Simulation summary

compound	system	method	remark	result
bare Si(100), with buckled dimers (p(2×2))	one impact of a neutral 5 eV Cl atom, incident along the normal, on a line that passes 1.79 Å from Si at the top and 0.84 Å from Si 1.4 Å below the top, slab at 0 K, depths below the host's highest atom, negative above it	r²SCAN molecular dynamics	one trajectory, not a mean	nearest-neighbor distance d_NN of the projectile at 1.3 fs 3.78 Å; nearest-neighbor distance d_NN of the projectile at 12.4 fs 3.22 Å; nearest-neighbor distance d_NN of the projectile at 22.9 fs 2.68 Å; nearest-neighbor distance d_NN of the projectile at 32.8 fs 2.14 Å; nearest-neighbor distance d_NN of the projectile at 43.2 fs 1.76 Å; nearest-neighbor distance d_NN of the projectile at 45 fs 1.76 Å
HfO2(-111) (monoclinic, fluorinated, 18.3 F/nm²)	one impact of a neutral 15 eV Ar atom, incident along the normal, aimed at a point 0.1 Å from the highest atom, which is F, on a line that passes 0.08 Å from F 1.8 Å above the top and 0.69 Å from Hf at the top, slab at 0 K, depths below the host's highest atom, negative above it	r²SCAN molecular dynamics	one trajectory, not a mean	nearest-neighbor distance d_NN of the projectile at 1.3 fs 3.24 Å; nearest-neighbor distance d_NN of the projectile at 8.9 fs 2.59 Å; nearest-neighbor distance d_NN of the projectile at 16.7 fs 1.98 Å; nearest-neighbor distance d_NN of the projectile at 26.3 fs 1.67 Å; nearest-neighbor distance d_NN of the projectile at 28.7 fs 1.71 Å; nearest-neighbor distance d_NN of the projectile at 69.6 fs 3.16 Å
clean MgO(100)	one impact of a neutral 35 eV Ar atom, incident along the normal, on a line that passes 1.09 Å from O at the top and 1.11 Å from Mg at the top, slab at 0 K, depths below the host's highest atom, negative above it	r²SCAN molecular dynamics	one trajectory, not a mean	nearest-neighbor distance d_NN of the projectile at 28 fs 1.65 Å; nearest-neighbor distance d_NN of the projectile at 42.1 fs 2.07 Å; nearest-neighbor distance d_NN of the projectile at 113 fs 2.05 Å; nearest-neighbor distance d_NN of the projectile at 141.8 fs 2.43 Å; nearest-neighbor distance d_NN of the projectile at 176.4 fs 3.34 Å; nearest-neighbor distance d_NN of the projectile at 198.3 fs 4.11 Å
uncovered W(100) substrate	one impact of a neutral 25 eV He atom, incident along the normal, on a line that passes 0.19 Å from W 1.5 Å below the top and 0.21 Å from W 4.7 Å below the top, slab at 0 K, depths below the host's highest atom, negative above it	r²SCAN molecular dynamics	one trajectory, not a mean	nearest-neighbor distance d_NN of the projectile at 0.4 fs 3.52 Å; nearest-neighbor distance d_NN of the projectile at 2.3 fs 3.02 Å; nearest-neighbor distance d_NN of the projectile at 4.1 fs 2.59 Å; nearest-neighbor distance d_NN of the projectile at 6.1 fs 2.28 Å; nearest-neighbor distance d_NN of the projectile at 8.1 fs 1.73 Å; nearest-neighbor distance d_NN of the projectile at 10.3 fs 1.12 Å
Si0.5Ge0.5(100)-2×1 passivated with one chlorine atom per dimer atom	one impact of a neutral 25 eV Ar atom, incident along the normal, on a line that passes 1.58 Å from Cl 1.9 Å above the top and 1.82 Å from Si 2.5 Å below the top, slab at 0 K, depths below the host's highest atom, negative above it	r²SCAN molecular dynamics	one trajectory, not a mean	nearest-neighbor distance d_NN of the projectile at 1.2 fs 3.66 Å; nearest-neighbor distance d_NN of the projectile at 7.1 fs 3.09 Å; nearest-neighbor distance d_NN of the projectile at 13 fs 2.56 Å; nearest-neighbor distance d_NN of the projectile at 19.1 fs 2.12 Å; nearest-neighbor distance d_NN of the projectile at 24.4 fs 1.95 Å; nearest-neighbor distance d_NN of the projectile at 25.8 fs 1.94 Å
uncovered Pt(111) substrate	one impact of a neutral 4 eV Xe atom, incident at 45° from the normal, on a line that passes 0.94 Å from Pt at the top and 1.90 Å from Pt at the top, slab at 0 K, depths below the host's highest atom, negative above it	r²SCAN molecular dynamics	one trajectory, not a mean	nearest-neighbor distance d_NN of the projectile at 137.1 fs 2.42 Å; nearest-neighbor distance d_NN of the projectile at 173.1 fs 2.57 Å; nearest-neighbor distance d_NN of the projectile at 245.1 fs 3.05 Å; nearest-neighbor distance d_NN of the projectile at 311.1 fs 3.57 Å; nearest-neighbor distance d_NN of the projectile at 347.1 fs 3.86 Å; nearest-neighbor distance d_NN of the projectile at 419.1 fs 4.67 Å
graphite(0001) slab	one impact of a neutral 14 eV Ar atom, incident at 60° from the normal, on a line that passes 1.42 Å from C at the top and 1.17 Å from C at the top, slab at 0 K, depths below the host's highest atom, negative above it	r²SCAN molecular dynamics	one trajectory, not a mean	nearest-neighbor distance d_NN of the projectile at 1.3 fs 3.48 Å; nearest-neighbor distance d_NN of the projectile at 9.2 fs 3.14 Å; nearest-neighbor distance d_NN of the projectile at 17.1 fs 2.77 Å; nearest-neighbor distance d_NN of the projectile at 25.1 fs 2.56 Å; nearest-neighbor distance d_NN of the projectile at 33.3 fs 2.54 Å; nearest-neighbor distance d_NN of the projectile at 42 fs 2.28 Å
uncovered Mo(110) substrate	one impact of a neutral 5 eV H atom, incident along the normal, on a line that passes 0.87 Å from Mo at the top and 0.84 Å from Mo 2.1 Å below the top, slab at 0 K, depths below the host's highest atom, negative above it	r²SCAN molecular dynamics	one trajectory, not a mean; leaves out the loss to the electrons, which may be larger	nearest-neighbor distance d_NN of the projectile at 0.3 fs 2.85 Å; nearest-neighbor distance d_NN of the projectile at 2.1 fs 2.25 Å; nearest-neighbor distance d_NN of the projectile at 3.8 fs 1.68 Å; nearest-neighbor distance d_NN of the projectile at 5.6 fs 1.24 Å; nearest-neighbor distance d_NN of the projectile at 5.9 fs 1.22 Å; nearest-neighbor distance d_NN of the projectile at 7.7 fs 1.50 Å
amorphous SiO2 with 1.4 free OH groups per nm²	one impact of a neutral 15 eV Ar atom, incident along the normal, aimed at a point 0.1 Å from the middle of the widest gap between the top atoms, on a line that passes 0.78 Å from O 3.4 Å below the top and 1.48 Å from Si 3.7 Å below the top, slab at 0 K, depths below the host's highest atom, negative above it	r²SCAN molecular dynamics	one trajectory, not a mean; a learned potential made the glass	nearest-neighbor distance d_NN of the projectile at 68.8 fs 2.28 Å; nearest-neighbor distance d_NN of the projectile at 125.8 fs 2.85 Å; nearest-neighbor distance d_NN of the projectile at 166.3 fs 2.28 Å; nearest-neighbor distance d_NN of the projectile at 208.3 fs 2.56 Å; nearest-neighbor distance d_NN of the projectile at 250.3 fs 3.36 Å
uncovered Cu(111) substrate	one impact of a neutral 5 eV F atom, incident along the normal, aimed at a point 0.1 Å from the highest Cu atom, on a line that passes 0.10 Å from Cu at the top and 1.36 Å from Cu 2.1 Å below the top, slab at 0 K, depths below the host's highest atom, negative above it	r²SCAN molecular dynamics	one trajectory, not a mean	nearest-neighbor distance d_NN of the projectile at 1.1 fs 2.81 Å; nearest-neighbor distance d_NN of the projectile at 8.4 fs 2.17 Å; nearest-neighbor distance d_NN of the projectile at 15.2 fs 1.53 Å; nearest-neighbor distance d_NN of the projectile at 20.1 fs 1.29 Å; nearest-neighbor distance d_NN of the projectile at 29.2 fs 1.98 Å; nearest-neighbor distance d_NN of the projectile at 40.9 fs 2.98 Å
uncovered Ru(0001) substrate	one impact of a neutral 25 eV F atom, incident along the normal, aimed at a point 0.1 Å from the highest Ru atom, on a line that passes 0.10 Å from Ru at the top and 1.48 Å from Ru 2.0 Å below the top, slab at 0 K, depths below the host's highest atom, negative above it	r²SCAN molecular dynamics	one trajectory, not a mean	nearest-neighbor distance d_NN of the projectile at 0.5 fs 2.96 Å; nearest-neighbor distance d_NN of the projectile at 4.3 fs 2.33 Å; nearest-neighbor distance d_NN of the projectile at 8 fs 1.70 Å; nearest-neighbor distance d_NN of the projectile at 12.4 fs 1.17 Å; nearest-neighbor distance d_NN of the projectile at 14.6 fs 1.31 Å; nearest-neighbor distance d_NN of the projectile at 20.1 fs 2.23 Å
monolayer of MoS2	one impact of a neutral 5 eV Cl atom, incident along the normal, on a line that passes 1.44 Å from S at the top and 1.89 Å from S at the top, slab at 0 K, depths below the host's highest atom, negative above it	r²SCAN molecular dynamics	one trajectory, not a mean	nearest-neighbor distance d_NN of the projectile at 89.7 fs 2.56 Å; nearest-neighbor distance d_NN of the projectile at 108.2 fs 2.75 Å; nearest-neighbor distance d_NN of the projectile at 127.2 fs 3.14 Å; nearest-neighbor distance d_NN of the projectile at 147.3 fs 3.78 Å